{"compound": "step NH3* + F* → NH2* + HF* on Ir(211) with a preadsorbed F coverage of 12.8 nm⁻²", "system": "in-plane cell area 1.09 nm²", "method": "optB88-vdW//rev-vdW-DF2", "remark": "not checked against measurements; the layer rearranges into a higher form than its reference, and a lower one may exist; an adsorbed state may be short-lived", "ΔEr (each adsorbed species calculated separately) [eV]": 0.59}
{"compound": "Al(CH3)2Cl2* → Al(CH3)2Cl* + Cl* step on the (001) face of Al/Cu-terminated η2-CuAl, indexed with b < c < a", "method": "RPBE//rev-vdW-DF2", "remark": "this method puts whole depositions too far uphill", "ΔEr (each adsorbed species calculated separately) [eV]": -0.13}
{"compound": "otherwise H-terminated AlN(0001)", "system": "reaction SiH3* + H* → SiH4(g) (recombinative desorption) at two neighbouring top atoms (Al-SiH3 and Al-H), three out of four top-layer atoms carry H, 1.00 nm² simulation cell", "method": "ωB97M-V//r2SCAN+rVV10", "remark": "not checked against measurements", "reaction energy with products at infinite separation [eV]": 3.38}
{"compound": "reaction AlH(Me-amd)* → Al(Me-amd)* + H* on Al/Ru-terminated RuAl(110)", "system": "Me-amd: N,N'-dimethylacetamidinate", "method": "optB88-vdW//rev-vdW-DF2", "remark": "this method puts whole depositions too far uphill", "ΔEr (each adsorbed species calculated separately) [eV]": 0.18}
{"compound": "La2Hf2O7 with an amorphous structure", "system": "reaction La-O + HCl → La-Cl + H-O of one molecule with one La-O bond, search over bonds of this kind, lowest result", "method": "r2SCAN on r2SCAN+rVV10 geometries", "remark": "the same calculation in r2SCAN+rVV10 missed its lab check on reaction energies; a learned potential made the glass; the search is unsure in glasses with a metal; the attacked bond doesn't fully break; the energy may include a settling of the glass", "reaction energy ΔE referenced to the isolated molecule and the bare glass, negative if favorable [eV]": -1.99}
{"compound": "reaction Ni(iPr-amd)* → Ni(CH3CH(CH3)NC(CH3)NC(CH3)CH3)* + H* on Al-terminated Ni2Al3(10-11)", "system": "iPr-amd: N,N'-diisopropylacetamidinate", "method": "r2SCAN+rVV10//rev-vdW-DF2", "remark": "this method puts whole depositions too far uphill", "ΔEr (each adsorbed species calculated separately) [eV]": -0.17}
{"compound": "the reaction Al(CH3CH(CH2)CH3)2I* → Al(CH3CH(CH2)CH3)2* + I* on Al-terminated D023-ZrAl3(110)", "method": "optB88-vdW//rev-vdW-DF2", "remark": "this method puts whole depositions too far uphill", "ΔEr (each adsorbed species calculated separately) [eV]": -0.36}
{"compound": "bare rutile TiO2(110)", "system": "reaction H2 → H* + H* (dissociative adsorption), A = 1.15 nm² per surface cell", "method": "r2SCAN+rVV10", "remark": "not checked against measurements; a product with both H on O may be much lower; sensitive to the slab's thickness", "reaction energy relative to the separated reactants [eV]": 0.29}
{"compound": "the reaction cyclo[C(CH2CH3)(SiCl3)CHCHCHCH]* → cyclo[C(CH2CH3)(SiCl2)CHCHCHCH]* + Cl* on Ni/Si-terminated NiSi(010) (axes b < a < c)", "method": "RPBE//rev-vdW-DF2", "remark": "not checked against measurements; may include a sideways shift of the top layer, which this method favours", "ΔEr (each adsorbed species calculated separately) [eV]": -0.92}
{"compound": "GeSe with an amorphous structure", "system": "reaction Ge-Ge + HF → Ge-F + H-Ge of one molecule with one Ge-Ge bond, at one representative 2.55 Å bond, attacked Ge coordinated to 2 Se and 2 Ge, leaving Ge coordinated to 3 Se and 1 Ge at 105°, 115° and 132° to that bond", "method": "PBE0-D3(BJ) on r2SCAN+rVV10 geometries", "remark": "the same calculation in r2SCAN+rVV10 missed its lab check on reaction energies; a learned potential made the glass", "reaction energy ΔE referenced to the isolated molecule and the bare glass, negative if favorable [eV]": 0.28}
{"compound": "hydrogenated amorphous silicon carbide (SiC:H) with 42% H (modelled as Si40C44H60)", "system": "reaction Si-CH3 + H2S → Si-SH + CH4 of one molecule with one Si-CH3 bond, at one 1.87 Å bond picked for a low transition state, with the attacked Si bonded to 1 H and 3 C, and the leaving C to 3 H and 1 Si at angles of 107°, 112° and 114° to the bond", "method": "rev-vdW-DF2 on r2SCAN+rVV10 geometries", "remark": "the same calculation in r2SCAN+rVV10 missed its lab check on reaction energies; the glass is a bond-switching model", "E_products − E_reactants (free molecule and empty glass as reactants, byproduct removed to the gas phase) [eV]": -0.80}
{"compound": "reaction HCOOH* → HCOO* + H* on Ru(0001) precovered with 1.3 DMPD per nm²", "system": "1.59 nm² cell, dmpd: 2,4-dimethylpentadienyl", "method": "r2SCAN+rVV10//rev-vdW-DF2", "remark": "not checked against measurements", "ΔEr (each adsorbed species calculated separately) [eV]": -1.38}
{"compound": "the reaction Si3H8* → SiH3SiH2* + SiH3* on Si-terminated IrSi(011) (axes b < a < c) precovered with 7.6 Si per nm²", "system": "1.57 nm² cell", "method": "RPBE//rev-vdW-DF2", "remark": "not checked against measurements", "ΔEr (each adsorbed species calculated separately) [eV]": -1.10}
{"compound": "H-covered InN(0001)-2×2 with N adatoms", "system": "reaction NH2(g) + H* → NH3(g) (abstraction by a radical) at a surface N adatom, 1.30 nm² cell", "method": "HSE06-D3(BJ)//r2SCAN+rVV10", "remark": "not checked against measurements", "energy change on going from the separated reactants to the separated products [eV]": 0.00, "ΔE_rxn from the separated reactants to the adsorbed products, prior to desorption [eV]": -0.95, "E_des of the gaseous product [eV]": 0.96}
{"compound": "surface reaction SiCl3CH3_ads → CH3_ads + SiCl3_ads on Mo5Si3(110), Si termination", "method": "rev-vdW-DF2", "remark": "not checked against measurements", "ΔEr (each adsorbed species calculated separately) [eV]": -0.66}
{"compound": "La2Si2O7 with an amorphous structure", "system": "reaction Si-O + HCl → Si-Cl + H-O of one molecule with one Si-O bond, at one 1.63 Å bond picked for a low product, with the attacked Si bonded to 4 O, and the leaving O to 1 Si and 3 La at angles of 86°, 89° and 155° to the bond", "method": "rev-vdW-DF2 on r2SCAN+rVV10 geometries", "remark": "the same calculation in r2SCAN+rVV10 missed its lab check on reaction energies; a learned potential made the glass; other bonds change too; the search is unsure in glasses with a metal; the molecule falls apart with no barrier; includes a lasting rearrangement of the glass", "reaction energy ΔE referenced to the isolated molecule and the bare glass, negative if favorable [eV]": 0.07}
{"compound": "the reaction N(CH3)3* → CH3N(CH2)CH3* + H* on Al/Cu-terminated θ-CuAl2(101)", "method": "r2SCAN+rVV10//rev-vdW-DF2", "remark": "not checked against measurements", "ΔEr (each adsorbed species calculated separately) [eV]": 0.23}
{"compound": "NH2/NH-terminated β-Si3N4(0001) (6.0 NH2/nm², 6.0 NH/nm²)", "system": "etch step (*N)2(*NH)Ti(NH2) + HCl(g) → (*N)2(*NH)TiCl + NH3(g) (HCl replacing NH2; Ti in place of the reacting Si atom), simulation cell of 1.50 nm²", "method": "rev-vdW-DF2//r2SCAN+rVV10", "remark": "not checked against measurements", "ΣE(isolated products) − ΣE(isolated reactants) [eV]": -1.30, "ΔE (separated reactants → adsorbed products) [eV]": -1.41, "desorption energy of the gas-phase product [eV]": 0.11}
{"compound": "GeSe2 with an amorphous structure", "system": "reaction Se-Se + CH3OH → Se-OCH3 + H-Se of one molecule with one Se-Se bond, one 2.34 Å bond taken as representative, with the attacked Se bonded to 1 Se and 1 Ge and the leaving Se bonded to 1 Se and 1 Ge at an angle of 98° to the bond", "method": "rev-vdW-DF2 on r2SCAN+rVV10 geometries", "remark": "the same calculation in r2SCAN+rVV10 missed its lab check on reaction energies; a learned potential made the glass; counted from a lower form of the glass", "reaction energy ΔE referenced to the isolated molecule and the bare glass, negative if favorable [eV]": 0.99}
{"compound": "ZnSnO3 with an amorphous structure", "system": "reaction Zn-O + NH3 → Zn-NH2 + H-O of one molecule with one Zn-O bond, 3-bond average, typical sites", "method": "rev-vdW-DF2 on r2SCAN+rVV10 geometries", "remark": "the same calculation in r2SCAN+rVV10 missed its lab check on reaction energies; a learned potential made the glass; the search is unsure in glasses with a metal; at some sites it includes a lasting rearrangement of the glass; at some sites the energy may include a settling of the glass", "reaction energy ΔE referenced to the isolated molecule and the bare glass, negative if favorable [eV]": 1.43}
{"compound": "reaction Mo(N(CH3)2)4(NH2)* + H* → Mo(N(CH3)2)3(NH2)* + HN(CH3)2* on Mo/N-terminated β-Mo2N(001)", "method": "rev-vdW-DF2", "remark": "this method puts whole depositions too far uphill", "ΔEr (each adsorbed species calculated separately) [eV]": -0.96}
{"compound": "dissociation of adsorbed Si3H8 into adsorbed SiH3SiHSiH3 and H on the Si-terminated C54-TiSi2(111) surface precovered with 3.7 N(CH3)2/nm²", "system": "in-plane cell area 1.36 nm²", "method": "r2SCAN+rVV10//rev-vdW-DF2", "remark": "not checked against measurements; an adsorbed state may be short-lived; it may split as it lands; the surface itself rearranges; the layer rearranges into a higher form than its reference, and a lower one may exist", "ΔEr (each adsorbed species calculated separately) [eV]": 0.04}
{"compound": "CH3CH2I* → CH3CHI* + H* on Rh(111) precovered with 5.0 I/nm²", "system": "in-plane cell area 1.01 nm²", "method": "r2SCAN+rVV10//rev-vdW-DF2", "remark": "not checked against measurements; the slab's lower magnetic state isn't used", "ΔEr (each adsorbed species calculated separately) [eV]": 0.22}
{"compound": "otherwise H-covered 3C-SiC(001)-2×1", "system": "reaction SiHCl(g) → SiHCl* (addition to dangling bonds; one Si atom bonds to the bare site) at a bare Si atom, a neighbouring Si bears H, 1.52 nm² cell", "method": "rev-vdW-DF2//r2SCAN+rVV10", "remark": "not checked against measurements", "reaction energy relative to the separated reactants [eV]": -2.09}
{"compound": "otherwise clean Ge(001)-2×1", "system": "reaction I* + H* → HI(g) (recombinative desorption) at the two atoms of one dimer (Ge-I and Ge-H), 2.56 nm² cell", "method": "HSE06-D3(BJ)//r2SCAN+rVV10", "remark": "not checked against measurements", "reaction energy with products at infinite separation [eV]": 2.28}
{"compound": "bare TiN(100)", "system": "reaction TiCl3* → TiCl2* + Cl* (further dissociation; following TiCl4 → TiCl3* + Cl*; the grafted Ti is bonded to one N of the surface), 1.16 nm² cell", "method": "rev-vdW-DF2//r2SCAN+rVV10", "remark": "not checked against measurements", "reaction energy ΔE [eV]": 0.91, "ΔEr to the product at the lowest-energy site found [eV]": 0.72}
{"compound": "the reaction MoCl5* + Si* → MoCl4* + SiCl* on Mo/Si-terminated tetragonal MoSi2(110)", "method": "optB88-vdW//rev-vdW-DF2", "remark": "this method puts whole depositions too far uphill", "ΔEr (each adsorbed species calculated separately) [eV]": -0.09}
{"compound": "reaction Cu(P(CH3)3)(Cp)* → Cu(P(CH3)3)* + (Cp)* on Cu(111)", "method": "RPBE//rev-vdW-DF2", "remark": "this method puts whole depositions too far uphill", "ΔEr (each adsorbed species calculated separately) [eV]": -0.36}
{"compound": "reaction cyclo[C(CHCH2)CHCHCHCH]* → cyclo[C(CHCH2)CCHCHCH]* + H* on Al-terminated NiAl(100)", "method": "optB88-vdW//rev-vdW-DF2", "remark": "not checked against measurements", "ΔEr (each adsorbed species calculated separately) [eV]": 0.21}
{"compound": "the reaction PtO(MeCp)* → Pt(MeCp)* + O* on Pt(111)", "method": "r2SCAN+rVV10//rev-vdW-DF2", "remark": "this method puts whole depositions too far uphill; an adsorbate's ring lies on the surface, and has nearly left its metal", "ΔEr (each adsorbed species calculated separately) [eV]": -0.32}
{"compound": "reaction HBr* → Br* + H* on Si-terminated HfSi(210) (axes b < c < a)", "method": "optB88-vdW//rev-vdW-DF2", "remark": "not checked against measurements", "ΔEr (each adsorbed species calculated separately) [eV]": -1.51}
{"compound": "(10-10)-oriented GaN with one Ga–NH2 bond per surface Ga and one N–H bond per surface N", "system": "etch step *Ga + *NH2 + HCl(g) → *Ga-Cl + NH3(g) (HCl turning NH2 into NH3; once the site has reacted with 1 HCl), simulation cell of 0.99 nm²", "method": "rev-vdW-DF2//r2SCAN+rVV10", "remark": "not checked against measurements; includes the relief of any strain from the step before; other bonds change too", "ΣE(isolated products) − ΣE(isolated reactants) [eV]": -0.52}